Computed values

MoGa2 (P6222, hexagonal), under biaxial strain of +1.5% in the (0001) plane by PET-OMat-S (machine-learned potential) → energy relative to the unstrained structure 6.753 meV atom⁻¹, direction-averaged in-plane stress σip (positive for tension) 3.916 GPa
Ti3Al (P63/mmc), +0.5% biaxial strain in the (11-20) plane by N12 → energy relative to the unstrained structure 0.342 meV atom⁻¹, direction-averaged in-plane stress σip (positive for tension) 1.016 GPa
Sb2Ga2SSe5 (Cm, monoclinic), uniaxial strain ε = +1.5% along [001] by r2SCAN+D3(BJ) → energy relative to the unstrained structure 1.051 meV atom⁻¹, uniaxial stress (tension positive) 0.966 GPa
Cu4ZnHgSn2Se6Te2 (Cm), -1.5% uniaxial strain along [010] by DFT (PBEsol) → energy relative to the unstrained structure 1.019 meV atom⁻¹, uniaxial stress (tension positive) -0.816 GPa
Au3Ag2Zn (Cmmm), -1% uniaxial strain along [100] by PET-MAD-S 1.6 (machine-learned potential) → energy relative to the unstrained structure 0.262 meV atom⁻¹, uniaxial stress (tension positive) -0.486 GPa
ZrTi6C2N5 (Cm, monoclinic), -3% uniaxial deformation along [010], cell otherwise fixed by GFN1-xTB (tight binding) → energy relative to the unstrained structure 11.24 meV atom⁻¹, uniaxial stress (tension positive) -14.67 GPa
NiGe4 (P3121, trigonal), under biaxial strain of +1% in the (0001) plane by SevenNet-0 (machine-learned potential) → energy relative to the unstrained structure 0.791 meV atom⁻¹, direction-averaged in-plane stress σip (positive for tension) 0.726 GPa
Ta2WB6 (R-3m), +2% uniaxial strain along [11-20] by PET-OMat-S (machine-learned potential) → energy relative to the unstrained structure 4.918 meV atom⁻¹, uniaxial stress (tension positive) 8.606 GPa
BaCoSn3 (I4mm, tetragonal), +3.6% [110]/[001] shear strain by SevenNet-l3i5 (machine-learned potential) → energy relative to the unstrained structure 1.429 meV atom⁻¹, shear stress component 0.486 GPa
V5Ge3 (P63/mcm), +1% uniaxial strain along [1-100] by PET-OMat-S (machine-learned potential) → energy relative to the unstrained structure 0.520 meV atom⁻¹, uniaxial stress (tension positive) 1.046 GPa
Sr2YBiO2Te3 (Cm, monoclinic), under biaxial strain of +2.4% in the (001) plane by PET-MAD-S 1.6 (machine-learned potential) → energy relative to the unstrained structure 6.237 meV atom⁻¹, direction-averaged in-plane stress σip (positive for tension) 1.406 GPa
VFe2Pt2 (C2/m, monoclinic), +2% uniaxial deformation along [010], cell otherwise fixed by PET-OMat-S (machine-learned potential) → energy relative to the unstrained structure 3.355 meV atom⁻¹, uniaxial stress (tension positive) 3.977 GPa
CsK2AsO4 (I-42m, tetragonal), uniaxial strain ε = -1% along [110] by DFT (PBEsol) → energy relative to the unstrained structure 0.101 meV atom⁻¹, uniaxial stress (tension positive) -0.136 GPa
gamma-PbGe4O9, uniaxial strain ε = +3.6% along [100] by r2SCAN meta-GGA → energy relative to the unstrained structure 6.174 meV atom⁻¹, uniaxial stress (tension positive) 4.453 GPa
Cs4RbCuSb2 (R-3m), +2% uniaxial strain along [1-100], other dimensions held by PET-MAD-S 1.6 (machine-learned potential) → energy relative to the unstrained structure 1.338 meV atom⁻¹, uniaxial stress (tension positive) 0.464 GPa
TaAgCu (P4/nmm, tetragonal), uniaxial strain ε = -1.5% along [100] by PET-OMat-S (machine-learned potential) → energy relative to the unstrained structure 1.530 meV atom⁻¹, uniaxial stress (tension positive) -2.062 GPa